| Compound | Symmetry | System | Functional | Remark | Work function φ [eV] |
|---|---|---|---|---|---|
| ScNb2B6(10-10) | No. 191 | 4.6 Å thick film | r²SCAN+D3(BJ) | - | 4.73 |
| MnPt6Zn5(010) | No. 65 | 12.0 Å thick film | PBEsol | not the ground state | 4.84 |
| Ti2Al3 | - | (100) film, about 8 Å thick ({110} on the underlying cubic axes), with Si for the outermost Al | r2SCAN | - | 3.86 |
| Hf3SiN(110) | No. 63 | 12.9 Å thick film | v2-sregTM | - | 3.82 |
| MgZn2-type BaMg2(10-10) | - | 11.3 Å thick film | LDA | - | 1.32 |
| VMo2B2(101) | No. 127 | 5.5 Å thick film | PBEsol | - | 4.10 |
| TaNbMoMn(110) | No. 99 | 8.8 Å thick film | HSE06 | doubtful: the cells may be in different spin or electronic states, so their differences needn't come from the stated change | 4.58 |
| La2HfZrPt2 | Ibam | (001) surface, 7.0 Å film | optB88-vdW | - | 3.28 |
| RuB2(100) | No. 59 | 5.7 Å thick film | r2SCAN | - | 5.08 |
| Ba2MoO4(001) | No. 139 | 20.2 Å thick film | HSE06 | doubtful: the cell, or its vacuum, may be too small for this result | 0.93 |
| Hf3PtAl3Ge2(10-10) | No. 189 | 17.6 Å thick film | HSE12s | - | 3.64 |
| HfTi2Sb | Cmcm | (001) surface, 5.9 Å film | PBEsol | - | 3.91 |
| Y5Bi4S(110) | No. 87 | 20.4 Å thick film | SOGGA | - | 3.80 |
| MnTe2 | No. 164 | 2D sheet, 3-layer-thick film | rVV10 | - | 4.82 |
| Ta5Rh | P4/mmm | (110) surface, 6.9 Å film | r2SCAN | - | 4.58 |
| ScHfP2 | R-3m | (11-20) surface, 12.9 Å film | HSE06 | - | 3.78 |
| Fe4Co3PtNi2(010) | No. 38 | 7.2 Å thick film | r2SCAN | - | 4.59 |
| Zr2CoNiSb2(110) | No. 122 | 4.3 Å thick film | r²SCAN+rVV10 | - | 3.93 |
| SrLaGa2(010) | No. 11 | 8.7 Å thick film | PBEsol | - | 2.92 |
| Pt5Cu6Zn | Immm | (001) surface, 5.7 Å film | r²SCAN+D3(BJ)+SOC | - | 5.17 |
| LaYAgAl(110) | No. 216 | 5.2 Å thick film | MS-PBEl | - | 2.80 |
| MgZn6Ga2(010) | No. 71 | 14.9 Å thick film | PBEsol | - | 4.33 |
| Pd2NiTe2 | Ibam | (010) surface, 11.3 Å film | HSE06 | - | 4.73 |
| BaRh2Ge2(101) | No. 139 | 3.9 Å thick film | r2SCAN | - | 4.32 |